Computed values

r²SCAN run on Ca2Pt2Zn (Immm, orthorhombic) finished: electronic density of states near the Fermi level (within about 0.2 eV) = 0.385 states/eV per atom